{"compound": "a single Mo adatom at a B step (with a triangular microfacet) of Ir(111)", "method": "transition-state theory on r2SCAN+rVV10", "remark": "this method missed its lab check on barriers; the adatom is metastable, as it's lower once it enters or rearranges the surface", "Γ_hop per path for step descent at 25 °C [s⁻¹]": 870, "Γ_hop per path for step descent at 100 °C [s⁻¹]": 75000}